| crystal | space group | theory | result |
|---|---|---|---|
| NaBa$_2$Ir | Cmcm | optB86b-vdW | total magnetic moment per atom 0.00 Bohr magnetons per atom |
| TiCo$_4$Be$_3$ | P4/mmm | PBEsol | density ρ 6.80 g/cm³; energy relative to competing phases 3 meV/atom; electronic DOS g(E$_F$) 0.55 per eV per atom |
| SrSnSe$_2$ | R$\bar{3}$m | r2SCAN+rVV10 | enthalpy of formation -1.36 eV per atom |
| trifluorosulfonium tetrafluoroborate | P3$_1$ | HSE06+D3 | theoretical electronic band gap 7.89 eV |